Computed values

LDA predicts that wurtzite Zn0.67Mg0.33O with Se on 2.08% of the anion sites (stress-free, one quasi-random Zn32Mg16O47Se cell, single domain) (remark: the same calculation in r2SCAN+rVV10 missed its lab check) has a 33 component of the piezoelectric strain tensor d of 15.3 pm/V, a 31 component of the piezoelectric strain tensor d of -7.1 pm/V, a 15 component of the piezoelectric strain tensor d of -11.7 pm/V and an effective piezoelectric coefficient d33,f of a clamped film along c of 7.46 pm/V.
ωB97X-D3(BJ) predicts that the gas-phase formation of CuH and SiCl(CH₃)₃ from CuCl and SiH(CH₃)₃ via ligand exchange has a 298 K reaction entropy at 1 bar of -10.2 J/(mol K) and a change in zero-point energy on reaction of -7.9 kJ/mol.
PBE0-D3(BJ)//ωB97X-D3(BJ) gives gaseous Al(tBu)Cl2 (name: (tert-butyl)dichloroaluminium) an ionisation energy (vertical) of 9.41 eV and an adiabatic ionization energy (AIE) of 8.47 eV.
HSE06 gives B adatom on free-standing monolayer 2H-WSe₂ (remark: the same atoms are lower as another defect; the spin is unsure; such sites, shapes and spins missed their lab check) a total spin moment, charge state -1 of 2 μB.
HSE06 predicts that a C-for-As substitution in CuAu-I GaAlAs₂ (an ordered alloy) has a nearest-neighbour C–Al distance, charge state -1 of 2.01 Å and a C off-site displacement, q = -1 of 0.03 Å.
transition-state theory on r²SCAN+rVV10 gives RuO4 adsorbed on a full inhibitor layer of ethanethiol (bound by EtSH → C2H5S* + ½ H2; 6.1 per nm²), less one molecule per cell, on Cu(111) (clean surface) (1.48 nm² cell, gas at 10 Pa) (remark: not checked against measurements; the inhibitors move aside, over an unknown barrier; with estimated vibrations) a log10(equilibrium coverage) of the molecularly adsorbed species at 250 °C, as a fraction of sites and with reactions neglected of 0.0.
ωB97M-V//ωB97X-D3(BJ) predicts that gaseous Pd(OAc) (name: (acetato)palladium) (remark: spin-contaminated; lacks the spin-orbit correction) has a cation relaxation energy (E_relaxed − E_neutral geometry) of -0.51 eV.
r²SCAN+rVV10 predicts that the reaction O-Ti(NMe2)3* + H2O → O-Ti(NMe2)2(OH)* + HNMe2 (co-reactant's ligand exchange; following O-H* + Ti(NMe2)4 → O-Ti(NMe2)3* + HNMe2; the grafted Ti is bonded to one O of the surface) on hydroxylated anatase-phase TiO₂ (001), terminal OH site density 4.7 per nm² (1.28 nm² cell) has a net charge of the reacting Ti atom from Bader analysis of the transition state of 2.13 e, a net charge of the reacting N atom from Bader analysis of the transition state of -1.22 e, a net charge of the reacting O atom from Bader analysis of the transition state of -1.22 e and a net charge of the reacting H atom from Bader analysis of the transition state of 0.58 e.
DD-PBE0 gives O-site N in amorphous In-Zn mixed oxide ([In]:[Zn] = 5:1) (at an O site originally bonded to In at 2.04 Å, In at 2.11 Å, In at 2.15 Å) (remark: a learned potential made the glass; not checked against measurements, and a related check on crystals missed; a single hole may be bound too weakly; one site in one model) an effective U of the defect of 0.70 eV.
scalar-relativistic CCSD(T) gives an isolated neutral Mo–I atom pair (lowest electronic state found, head-on collision, by centre-of-mass energy) (remark: not checked against measurements) a distance of closest approach r0 at E = 1 eV of 2.049 Å, a distance of closest approach r0 at E = 3 eV of 1.961 Å, a distance of closest approach r0 at E = 10 eV of 1.782 Å, a distance of closest approach r0 at E = 30 eV of 1.547 Å, a distance of closest approach r0 at E = 100 eV of 1.249 Å and a distance of closest approach r0 at E = 300 eV of 0.973 Å.
RPBE at r²SCAN's lattice gives interstitial H in 4H-SiC (space group P63mc) (4H polytype, charge -1, C3v symmetry, local vibrational mode: the 2nd highest of 2, 2-fold degenerate) a harmonic vibrational frequency (96-site supercell, single k-point) of 1422 cm⁻¹.
transition-state theory on optB88-vdW//r²SCAN+rVV10 predicts that the reaction C-H* + RuO4 → C-(RuO4·H)* at a full inhibitor layer of methanesulfonic acid (bound by MeSO3H + OH* → CH3SO3* + H2O; 0.7 per nm²) on SiOCH model surface of methylated a-SiO₂ (2.8 Si-CH₃/nm², 1.4 OH/nm²) (1.45 nm² cell, gas at 10 Pa) (remark: not checked against measurements; one patch of a glass that a learned potential made; the slab may have a lower form; with estimated vibrations) has an Arrhenius activation energy of the surface reaction starting from the adsorbed state at 250 °C of 1.24 eV, a log10(k/s⁻¹) from the adsorbed state at 250 °C of -0.3, a lg(k_rev/s⁻¹), T = 250 °C of 1.7 and a lg(rf / s⁻¹) per site, reverse reaction excluded, T = 250 °C of -6.6.
optB88-vdW//rev-vdW-DF2 gives the reaction SiN(C(CH3)(NCH3))(CH3)* → Me-amd* + Si* on Si-terminated IrSi(011) (axes b < a < c) (Me-amd: N,N'-dimethylacetamidinate) (remark: the same calculation in rev-vdW-DF2 missed its lab check) a barrier height from the adsorbed reactant to the transition state of 0.98 eV.
transition-state theory on r²SCAN+rVV10 predicts that Mo(CO)6 adsorbed on a full inhibitor layer of methanesulfonic acid (bound by MeSO3H + OH* → CH3SO3* + H2O; 3.6 per nm²) on amorphous Al₂O₃ with 7.2×10¹⁴ OH/cm² (1.11 nm² cell) (remark: not checked against measurements; one patch of a glass that a learned potential made; the slab has a lower form; with estimated vibrations) has an Arrhenius activation energy Ea,des for desorption of the intact molecule, T = 250 °C of 0.40 eV, a log10 of the attempt frequency for molecular desorption in s⁻¹ at 250 °C of 16.4, a decadic logarithm of the molecular desorption rate constant in s⁻¹ at 150 °C of 11.6 and a decadic logarithm of the molecular desorption rate constant in s⁻¹ at 250 °C of 12.5.
r²SCAN predicts that Lu+Nb co-substituted HfO₂ with the tetragonal P42/nmc structure (cation-site fractions: 3.12% Lu, 3.12% Nb) (stress-free, one quasi-random Hf30LuNbO64 cell) (remark: the same calculation in r2SCAN+rVV10 missed its lab check; the atoms moved further after the cell was relaxed, which leaves some stress) has a mean static k value at fixed strain of 68.6, a lowest eigenvalue of the clamped static dielectric tensor of 17.7, an intermediate principal value of the clamped static dielectric tensor of 82.4 and a largest principal static dielectric constant at fixed strain of 105.6.
LAK on r²SCAN geometries gives SnO2 (P42/mnm) with H on 2.08% of the O sites (1.1×10²¹ cm⁻³) (periodic array of neutral dopants, at the undoped r2SCAN lattice, no spin-orbit coupling) (remark: not checked against measurements) an EF − EC (undoped host with the same number of electrons in jellium) of 1.253 eV.
r²SCAN predicts that a V_O filled by one H in amorphous In-Zn-O, In:Zn = 1:2 (charge -1, with H bonded to Zn at 1.62 Å, Zn at 1.94 Å, and 2.39 Å from the nearest O) (remark: a learned potential made the glass; this method's wavenumbers just missed their lab check) has a harmonic ν_max of H of 1608 cm⁻¹ and a Bader charge on H of -0.47 e.
B2GP-PLYP-D3(BJ)//ωB97X-D3(BJ) predicts that the gas-phase dissociative electron attachment e⁻ + ZnMe(CH2tBu) → ZnMe⁻ + CH2tBu (remark: not checked against measurements) has a thermodynamic threshold energy at 0 K of 2.21 eV.
r²SCAN+rVV10 predicts that Ta(NMe2)5 adsorbed on bare Ru(0001) (coverage 0.99 per nm², intact) (remark: at best metastable, as a reacted form is lower in r2SCAN+rVV10) has a shortest adsorbate–surface Ta–Ru distance of 2.73 Å, a shortest adsorbate–surface C–Ru distance of 2.43 Å, a shortest adsorbate–surface N–Ru distance of 2.18 Å, a shortest adsorbate–surface H–Ru distance of 1.94 Å, a largest Ta-N bond length change upon adsorption of 0.276 Å and a largest C-H bond length change upon adsorption of 0.033 Å.
LAK on r²SCAN geometries gives an O atom (bonded to 2 In and 2 Ga; to 1 In and 2 Ga without the defect; 3.54 Å from the defect) at interstitial H (charge -1; as a hydroxyl; nearest metals Ga at 2.3 Å, In at 2.4 Å, Ga at 2.6 Å, Zn at 2.6 Å and In at 2.6 Å) in a-InGaZnO (In:Ga:Zn = 1:2:1) (remark: such values missed their lab check; a learned potential made the glass; metals trap two of the electrons, and in HSE06 such forms are almost never as stable as charge +1; includes a lasting rearrangement of the glass) a ¹⁷O C_Q of -3.31 MHz.
optB88-vdW//rev-vdW-DF2 gives the reaction CH2CHCHCH2* → CH2CHCCH2* + H* on Rh(211) (remark: the same calculation in rev-vdW-DF2 missed its lab check) a barrier height from the adsorbed reactant to the transition state of 1.02 eV and a TS energy vs. gas-phase reactant of -1.77 eV.
r²SCAN+rVV10 gives the P21/c monoclinic phase of ZrO₂ with N dopants at 3.12% of anion sites and charge-neutralizing O vacancies at 1.56% of sites (clamped to the polar phase's (001) plane at 0% biaxial strain, in its own lowest orientation, Zr32O61N2 cell) (remark: not checked against measurements) a shortest pseudocubic lattice parameter of 5.064 Å, an intermediate edge length of the pseudocubic cell of 5.266 Å and a length of the longest pseudocubic cell edge of 5.298 Å.
PBEsol (partly with r²SCAN force constants) + T-matrix and Boltzmann transport gives B on a lattice site in cubic C (space group Fd-3m) (neutral, 1 unpaired electron, 1e20 defects/cm³) (remark: the same calculation in r2SCAN missed its lab check; leaves out scattering by the defect's spin or reorientation; the change in the bonds probably reaches beyond the atoms calculated; rough, as its electronic state depends on the k-points; the force constants are rough; sensitive to a small gap between the defect's levels) a reduction in lattice thermal conductivity at 300 K of 46 % and an additional thermal resistivity at 300 K of 0.36 m K/kW.
LAK on r²SCAN geometries predicts that an In atom (bonded to 5 O at 2.07 to 2.38 Å) in amorphous InGaZnO4 (cooled at 270 K/ps) (defect-free, quenched sample 1) (remark: such values missed their lab check, which had only other elements; a learned potential made the glass) has a quadrupole coupling constant C_Q of ¹¹⁵In of 203 MHz.
PBEsol predicts that C at the bcc Mo Σ13 (431)[-111] symmetric tilt boundary (one solute atom per 1.01 nm²) (remark: only its sign in r2SCAN was checked against measurements) has a Rice-Wang change in work of separation per solute atom, solute at its most stable site on either fracture surface (negative if embrittling) of 0.37 eV.
ωB97M-V//ωB97X-D3(BJ) gives gaseous Sn(OAc) (name: (acetato)tin) (remark: not checked against measurements) an ionisation energy (vertical) of 6.69 eV, an adiabatic ionization energy (AIE) of 6.55 eV, a vertical electron affinity of 0.40 eV, an adiabatic EA (anion rearranges during geometry optimization) of 0.76 eV and a vertical photodetachment energy of the anion in its rearranged form of 1.37 eV.
RPBE//rev-vdW-DF2 gives the elementary step C₂H₂* → CHC* + H* at the Al/Rh-terminated (110) surface of RhAl (remark: not checked against measurements) a ΔrE for separately adsorbed species of 0.56 eV.
HSE06 on r²SCAN geometries gives an O atom (bonded to 1 In and 3 Zn at 1.97 to 2.18 Å) in a-InGaZnO (In:Ga:Zn = 2:1:3) (defect-free, quenched sample 1) (remark: such values missed their lab check; a learned potential made the glass) a ¹⁷O C_Q of -2.31 MHz.
transition-state theory on rev-vdW-DF2//r²SCAN+rVV10 predicts that the reaction O-H* + HfCp(NMe2)3 → O-Hf(C5H5)(NMe2)2* + HNMe2 (HfCp(NMe2)3 = (cyclopentadienyl)tris(dimethylamido)hafnium) at a full inhibitor layer of benzenethiol (bound by PhSH + OH* → C6H5S* + H2O; 4.2 per nm²) on amorphous HfO₂ with 6.7×10¹⁴ OH/cm² (1.19 nm² cell, gas at 10 Pa) (remark: not checked against measurements; a higher saddle may lie on the way; a surface atom is drawn up, over an unknown barrier; an unconfirmed saddle; one patch of a glass that a learned potential made; the separated products may be too high; with estimated vibrations) has a log10 of the net rate per site in s⁻¹ at 150 °C, ignoring competing reactions of -38.9, a log10 of the net rate per site in s⁻¹ at 250 °C, ignoring competing reactions of -32.8 and a log10 of the net rate per site in s⁻¹ at 350 °C, ignoring competing reactions of -28.7.
r²SCAN gives cubic CoSi₂ (space group Fm-3m) (fluorite-type structure, under a constant hydrostatic pressure of 4 GPa, in shear on (001) along [110], other stresses relaxed, stress and strain counted from the hydrostatic state) a volume strain εV under 1.4% applied shear strain of 0.0 %, a volume strain εV under 3.5% applied shear strain of 0.0 %, a volume strain εV under 7% applied shear strain of 0.1 % and a volume strain εV under 10.5% applied shear strain of 0.2 %.
transition-state theory on r²SCAN on r²SCAN+rVV10 geometries gives one CO2 molecule in organosilicate glass (SiCOH) with two methyl groups to three Si (modelled as Si27C18O45H54) (remark: not checked against measurements; the glass is a bond-switching model; uncertain by an order of magnitude or more; a real film may be far more permeable; in some cells one of the path's saddles is unconfirmed, so the barrier may be too low, or a lower path may be missing, or what the saddle joins is unconfirmed, or the top is approximate, as no saddle converged) a lg P at 25 °C (permeability P in mol/(m·s·Pa), dilute permeant, median over 5 cells) of -20.2, a lg P at 200 °C (permeability P in mol/(m·s·Pa), dilute permeant, median over 5 cells) of -18.3 and a lg P at 400 °C (permeability P in mol/(m·s·Pa), dilute permeant, median over 5 cells) of -17.2.
r²SCAN+rVV10 gives a C atom (in CH3Zn; bonded to 3 H and Zn) of reacted ZnMe2 (split into CH3Zn (on Al and Ni) and CH3 (on Al and Ni)) on bare NiAl(110) (coverage 1.08 per nm²) (remark: other products may be lower) a bond distance R(C–H) of 1.09 Å, a bond distance R(C–Zn) of 1.94 Å and a z coordinate relative to the highest non-hydrogen atom of the slab without adsorbate of 3.8 Å.